Computed values

Formula, Symmetry, System, Theory, Remark, ¹⁷O quadrupole coupling constant [MHz], Atomic spin population (Voronoi partitioning) [electrons]
o-HfO₂, #29, "pair made of a C-for-O substitution and a C-for-O substitution, charge +1, spin 1/2, on the O site with 4 Hf at a mean 2.18 Å and the O site with 4 Hf at a mean 2.18 Å, about C1 symmetry, nucleus: O with 4 Hf at 2.12 to 2.26 Å, 2.82 Å from the atom with the most spin", r2SCAN on HSE06 geometries, the electron may be partly the host's own, -1.59, 0.018
monoclinic ZrO₂, #14, "Mo-for-Zr substitution, charge +1, spin 1/2, about C1 symmetry, nucleus: O with 1 Mo at 2.03 Å and 3 Zr at 2.20 to 2.33 Å, 2.03 Å from the atom with the most spin", r2SCAN on HSE06 geometries, -, -2.64, 0.017